DFT results

Task: estimate the LAK ΔSCF on r2SCAN geometries result for an O atom (neighbours Ga at 1.89 Å (which has 4 O), In at 2.17 Å (6 O), In at 2.20 Å (6 O), In at 2.29 Å (5 O)) in a-InGaZnO (In:Ga:Zn = 3:1:1) (defect-free, quenched sample 6) (remark: not checked against measurements; a learned potential made the glass).
Answer: O 1s BE shift vs. mean O BE of the defect-free film -0.01 eV

Q: What does r2SCAN ΔSCF give for an O atom (of a hydroxyl; neighbours Ga at 1.98 Å (which has 5 O), In at 2.03 Å (4 O); H at 0.990 Å; 0.99 Å from the defect) at interstitial H (charge +1; as a hydroxyl; nearest metals In at 2.4 Å, Ga at 2.4 Å, Ga at 2.5 Å, In at 2.6 Å and In at 3.8 Å) in amorphous InGaO_x (In/Ga = 1/1) (remark: a learned potential made the glass; without the cell's charged background, about 0.2 eV higher per unit of positive charge)?
A: The O 1s BE shift vs. mean O BE of the defect-free film is 1.60 eV.

Task: estimate the r2SCAN ΔSCF result for the O atom (of those within 4 Å) whose 1s level changes most at an O vacancy (charge 0) in amorphous InGaO_x (In/Ga = 1/5) (remark: not checked against measurements; a learned potential made the glass; some sites include a lasting rearrangement of the glass).
Answer: mean shift in O 1s core-electron binding energy (ΔCEBE) across 32 sites, measured from the oxygen average in the defect-free film -0.17 eV, O 1s core-level binding energy shift relative to the O average in the defect-free film (minimum over 32 sites) -1.40 eV, O 1s chemical shift with respect to the average O 1s binding energy in the defect-free film, highest of 32 sites 1.00 eV, O 1s XPS BE shift variability between sites (1 SD, n = 32) 0.59 eV, average O 1s binding energy shift of the 4 O atoms coordinated by 2 Ga, with respect to the O average in the defect-free film -1.10 eV and average O 1s binding energy shift of the 15 O atoms coordinated by 3 Ga, with respect to the O average in the defect-free film 0.14 eV

Task: estimate the r2SCAN ΔSCF on r2SCAN+rVV10 geometries result for an O atom (in CH3O3S, which has no bond to the surface; bonded to S; accepting an H bond from N, accepting an H bond from O; one of 3 alike) of reacted MeSO3H (split into CH3O3S (with no bond to the surface) and H (on N)) on amorphous Si2N2O with 1.7 NH2, 3.4 OH and 3.4 NH per nm² (coverage 0.85 per nm²) (remark: not checked against measurements; one small patch, and a learned potential made the glass; the surface is metastable, as it has a lower form; other products may be lower).
Answer: O 1s binding energy shift relative to O bonded to S in gas-phase methanesulfonic acid -2.25 eV, initial-state part of the O 1s shift (relative to O bonded to S in gaseous MeSO3H) -0.93 eV and final-state (screening) part of the O 1s shift (relative to O bonded to S in gaseous MeSO3H) -1.32 eV

Q: What does PBEsol ΔSCF on HSE06 geometries give for an O atom (bonded to 2 Si at 1.61 to 1.62 Å with an angle of 138°; 2.2 Å from the defect's centre; 1.8 Å into the amorphous SiO2 from the interface) at a Si dangling bond (backed by two O and one Si) with added Cl (charge 0; 1.8 Å into the amorphous SiO2 from the interface) in a stack of SiO2-covered Si(110) (remark: atoms' shifts narrowly missed their lab check; one small model of the interface)?
A: The EB − ⟨EB⟩ for O 1s (average taken inside the amorphous SiO2 without the defect) is -0.46 eV, the ΔE_init(O 1s) relative to the mean binding energy inside defect-free a-SiO2 is 0.17 eV and the O 1s final-state shift, referenced to the mean peak position in the interior of the pristine amorphous SiO2 is -0.63 eV.

Q: What does r2SCAN ΔSCF give for an O atom (neighbours Ga at 1.92 Å (which has 4 O), In at 2.23 Å (6 O), In at 2.27 Å (5 O), In at 2.40 Å (6 O); 2.77 Å from the defect) at an O vacancy holding one H (charge +1; as H on metal; the missing O was bonded to 1 In and 2 Ga; nearest metals Ga at 1.9 Å, Ga at 2.5 Å, In at 2.6 Å, In at 2.9 Å and Ga at 3.6 Å) in amorphous InGaO_x (In/Ga = 2/1) (remark: not checked against measurements; a learned potential made the glass; without the cell's charged background, about 0.2 eV higher per unit of positive charge)?
A: The O 1s BE shift vs. mean O BE of the defect-free film is 0.67 eV.

Q: What does r2SCAN ΔSCF on r2SCAN+rVV10 geometries give for an O atom (bonded to C and Ti) of intact adsorbed Ti(OMe)4 on a-HfO2 with OH coverage of 6.7 nm⁻² (coverage 0.84 per nm²) (remark: not checked against measurements; one small patch, and a learned potential made the glass; a bond of the surface opens)?
A: The core-level O 1s binding-energy shift (relative to O bonded to C and Ti in gaseous Ti(OMe)4) is -0.51 eV, the initial-state part of the O 1s shift (relative to O bonded to C and Ti in gaseous Ti(OMe)4) is 0.70 eV and the final-state (screening) part of the O 1s shift (relative to O bonded to C and Ti in gaseous Ti(OMe)4) is -1.21 eV.

Q: What does HSE06 ΔSCF give for an O atom (bonded to 2 Si at 1.61 to 1.63 Å with an angle of 158°; 2.5 Å from the defect's centre; 0.6 Å into the amorphous Si4O5N2 from the interface) at a regular Si-Si bond with added F (charge +1; 0.9 Å into the Si from the interface) in a stack of Si4O5N2 on Si(001) (remark: atoms' shifts narrowly missed their lab check; one small model of the interface)?
A: The defect-induced shift in the O 1s binding energy of the same atom is 0.75 eV.

Task: estimate the HSE06 ΔSCF result for an O atom (bonded to 2 Ga at 1.88 to 1.89 Å, 1 Zn at 2.04 Å and 1 In at 2.21 Å; 2.6 Å from the defect's centre; 2.2 Å into the amorphous InGaZnO4 from the interface) at an O vacancy with added F (charge +1; 4.0 Å into the amorphous InGaZnO4 from the interface) in a stack of simulation model 2 of a non-crystalline SiO2 layer over non-crystalline InGaZnO4 (remark: atoms' shifts narrowly missed their lab check; one small model of the interface; includes a wider rearrangement of the stack; atoms move off their sites).
Answer: defect-induced shift in the O 1s binding energy of the same atom 1.02 eV

Task: estimate the r2SCAN ΔSCF result for an O atom (of a hydroxyl; neighbours Zn at 2.06 Å (which has 4 O), Zn at 2.14 Å (5 O), Zn at 2.15 Å (4 O); H at 0.976 Å; 0.98 Å from the defect) at interstitial H (charge -1; as a hydroxyl; nearest metals Zn at 2.4 Å, Zn at 2.5 Å, Zn at 2.7 Å, Zn at 2.8 Å and In at 2.8 Å) in amorphous InZnO_x (In/Zn = 1/5) (remark: a learned potential made the glass; it may ionize in a larger cell; metals trap two of the electrons, and in HSE06 such forms are almost never as stable as charge +1; includes a lasting rearrangement of the glass; without the cell's charged background, about 0.2 eV higher per unit of positive charge).
Answer: O 1s BE shift vs. mean O BE of the defect-free film 1.41 eV

Q: What does r2SCAN ΔSCF on HSE06 geometries give for an O atom (bonded to 1 Al at 1.76 Å, 1 Zn at 2.00 Å and 1 In at 2.11 Å; 2.4 Å from the defect's centre; 1.8 Å into the amorphous InGa3Zn2O8 from the interface) at N on O's site with added H (charge +4; spin moment 2 μB; 0.4 Å into the amorphous InGa3Zn2O8 from the interface) in a stack of amorphous Al2O3 on amorphous InGa3Zn2O8 (remark: atoms' shifts narrowly missed their lab check; one small model of the interface; the mean of any spin-split line; includes a wider rearrangement of the stack; an unsure alignment)?
A: The EB − ⟨EB⟩ for O 1s (average taken inside the amorphous InGa3Zn2O8 without the defect) is 0.05 eV.

Task: estimate the LAK ΔSCF on r2SCAN geometries result for an O atom (of a hydroxyl; neighbours In at 2.15 Å (which has 6 O), In at 2.17 Å (5 O), In at 2.40 Å (6 O); H at 0.994 Å; 0.99 Å from the defect) at interstitial H (charge +1; as a hydroxyl; nearest metals In at 2.6 Å, Ga at 2.6 Å, In at 2.7 Å, In at 3.1 Å and In at 3.2 Å) in a-InGaZnO (In:Ga:Zn = 2:1:3) (remark: a learned potential made the glass; includes a lasting rearrangement of the glass; without the cell's charged background, about 0.2 eV higher per unit of positive charge).
Answer: O 1s BE shift vs. mean O BE of the defect-free film 1.38 eV

Q: What does LAK ΔSCF on r2SCAN geometries give for an O atom (neighbours Ga at 1.88 Å (which has 4 O), Zn at 2.07 Å (4 O), In at 2.10 Å (4 O), Zn at 2.49 Å (5 O); 2.48 Å from the defect) at an O vacancy (charge +2; the missing O was bonded to 1 In, 1 Ga and 2 Zn; nearest metals In at 2.2 Å, Zn at 2.3 Å, Ga at 2.5 Å, Zn at 2.6 Å and In at 3.6 Å) in a-InGaZnO (In:Ga:Zn = 3:2:1) (remark: not checked against measurements; a learned potential made the glass; includes a lasting rearrangement of the glass; without the cell's charged background, about 0.2 eV higher per unit of positive charge)?
A: The O 1s BE shift vs. mean O BE of the defect-free film is 1.09 eV.

Q: What does PBEsol ΔSCF on HSE06 geometries give for an O atom (bonded to 4 Hf at 2.02 to 2.19 Å; 1.9 Å from the defect's centre; 1.6 Å into the amorphous HfO2 from the interface) at an O vacancy (charge +2; 0.5 Å into the amorphous HfO2 from the interface) in a stack of non-crystalline HfO2 layer over a non-crystalline Al2O3 underlayer (remark: atoms' shifts narrowly missed their lab check; one small model of the interface; includes a wider rearrangement of the stack; atoms move off their sites)?
A: The defect-induced shift in the O 1s binding energy of the same atom is 0.72 eV, the contribution of initial-state effects to the oxygen 1s XPS shift compared with the same atom without the defect is 0.60 eV and the O 1s ΔBE, final-state part (with defect minus without, same atom) is 0.12 eV.

Task: estimate the r2SCAN ΔSCF on HSE06 geometries result for an O atom (bonded to 3 Si at 1.71 to 1.87 Å; 2.3 Å from the defect's centre; 0.5 Å into the 4H-SiC from the interface) at a Si vacancy (charge +1; spin moment 1 μB; 2.2 Å into the 4H-SiC from the interface) in a stack of SiO2 on 4H-SiC(11-20) (remark: atoms' shifts narrowly missed their lab check; one small model of the interface; the mean of any spin-split line; includes a wider rearrangement of the stack; atoms move off their sites; includes this model's interface dipole).
Answer: EB − ⟨EB⟩ for O 1s (average taken inside the amorphous SiO2 without the defect) 1.37 eV

Q: What does PBEsol ΔSCF on r2SCAN+rVV10 geometries give for a surface O atom (bonded to 2 La, and to Hf of the adsorbate; 0.2 Å below the adsorbate-free surface's top heavy atom) beside the adsorbed product of the step O-Hf(NMe2)3* + H2O → O-Hf(NMe2)2(OH)* + HNMe2 (earlier: Hf(NMe2)4 binds at O-H and loses NMe2 as HNMe2) on hexagonal La2O3(0001) hydroxylated to 10.0 OH groups/nm² (coverage 0.83 per nm²) (remark: its lab check passed, but had no case like this; one of several forms of this termination; the surface is metastable, as it has a lower form; the substrate's O line converged slowly; the product may have lower forms; a little less sure, as it converged slowly)?
A: The ΔBE(O 1s) vs. the substrate peak is 0.26 eV.

Q: What does HSE06 ΔSCF on r2SCAN geometries give for a defect pair of a Hf atom occupying an Al lattice site and a Si atom occupying an Al lattice site in rhombohedral perovskite LaAlO3 (charge +2, atom: O with 1 Si at 1.78 Å, 1 Hf at 2.06 Å and 4 La at 2.60 to 2.97 Å, 1.8 Å from the defect) (remark: such values missed their lab check)?
A: The O 1s BE shift vs. pristine crystal is 1.00 eV.

Task: estimate the HSE06 ΔSCF on r2SCAN geometries result for an O atom (neighbours Zn at 1.86 Å (which has 3 O), Zn at 1.95 Å (4 O), Zn at 1.96 Å (4 O), Zn at 2.08 Å (4 O)) in amorphous GaZnO_x (Ga/Zn = 1/2) (defect-free, quenched sample 6) (remark: not checked against measurements; a learned potential made the glass).
Answer: O 1s BE shift vs. mean O BE of the defect-free film -0.21 eV

Q: What does r2SCAN ΔSCF on r2SCAN+rVV10 geometries give for an O atom (in a molecule with no bond to the surface; bonded to H and O; accepting an H bond from O, donating an H bond to O) of intact adsorbed H2O2 on hydroxylated α-Al2O3(0001), with 15.3 bridging OH per nm² (coverage 0.73 per nm²) (remark: not checked against measurements; less sure, as electrons probably drifted into a level that the hole pulls down)?
A: The chemical shift ΔEb of the O 1s photoelectron line, referred to O attached to H and a second O in gas-phase H2O2 is -2.67 eV and the final-state contribution to the O 1s core-level shift vs. gas-phase H2O2 O bonded to H and O is -1.69 eV.

Q: What does PBEsol ΔSCF on HSE06 geometries give for an O atom (bonded to 4 Hf at 2.05 to 2.64 Å; 3.0 Å from the defect's centre; 5.6 Å into the amorphous HfO2 from the other interface) at an O vacancy with added F (charge +1; 5.5 Å into the amorphous HfO2 from the interface) in a stack of non-crystalline HfO2 layer over a non-crystalline In2O3 underlayer (remark: atoms' shifts narrowly missed their lab check; one small model of the interface; includes this model's interface dipole)?
A: The EB − ⟨EB⟩ for O 1s (average taken inside the amorphous In2O3 without the defect) is 0.25 eV, the ΔE_init(O 1s) relative to the mean binding energy inside defect-free a-In2O3 is -0.14 eV and the O 1s final-state shift, referenced to the mean peak position in the interior of the pristine amorphous In2O3 is 0.39 eV.

Q: What does HSE06 ΔSCF on r2SCAN geometries give for a defect pair of a Ga atom occupying a Hf lattice site and an O vacancy in ordered Hf0.5Zr0.5O2 (Pc, #7) (polar orthorhombic phase, Hf and Zr in alternate (001) planes, charge -3, on the O site with 2 Hf at 2.04 to 2.14 Å and 1 Zr at 2.17 Å, atom: O with 1 Ga at 2.05 Å and 2 Zr at 2.05 to 2.06 Å, 2.1 Å from the defect) (remark: such values missed their lab check)?
A: The O 1s XPS chemical shift vs. the equivalent site in the defect-free crystal is -0.82 eV and the ΔEB(O 1s) relative to the perfect-crystal O site average is -1.05 eV.

Q: What does HSE06 ΔSCF give for an O atom (bonded to 2 Si at 1.74 to 1.75 Å and 1 Al at 2.05 Å; 3.2 Å from the defect's centre; 0.1 Å into the amorphous Al2O3 from the interface) at an O vacancy (charge +2; 2.8 Å into the amorphous Al2O3 from the interface) in a stack of Al2O3-covered Si(001) (remark: atoms' shifts narrowly missed their lab check; one small model of the interface; includes a wider rearrangement of the stack; not converged with the cell's size)?
A: The EB − ⟨EB⟩ for O 1s (average taken inside the amorphous Al2O3 without the defect) is 1.23 eV.

Q: What does HSE06 ΔSCF on r2SCAN geometries give for an O atom (neighbours Ga at 1.81 Å (which has 4 O), Ga at 1.90 Å (4 O), Zn at 1.93 Å (3 O); 2.77 Å from the defect) at an O vacancy holding one H (charge +1; as H on metal; the missing O was bonded to 2 Ga and 1 Zn; nearest metals Ga at 1.6 Å, Zn at 2.3 Å, Ga at 2.8 Å, Ga at 2.8 Å and Ga at 3.2 Å) in amorphous GaZnO_x (Ga/Zn = 5/1) (remark: not checked against measurements; a learned potential made the glass; without the cell's charged background, about 0.2 eV higher per unit of positive charge)?
A: The O 1s BE shift vs. mean O BE of the defect-free film is 0.68 eV.

Task: estimate the r2SCAN ΔSCF on HSE06 geometries result for an O atom (bonded to 2 Si at 1.62 to 1.63 Å and 1 Zr at 2.73 Å; 3.8 Å from the defect's centre; 0.7 Å into the amorphous SiO2 from the interface) at interstitial H (charge -1; 0.4 Å into the amorphous SiO2 from the interface) in a stack of non-crystalline ZrO2 layer over a non-crystalline SiO2 underlayer (remark: atoms' shifts narrowly missed their lab check; one small model of the interface; includes a wider rearrangement of the stack).
Answer: defect-induced shift in the O 1s binding energy of the same atom -0.71 eV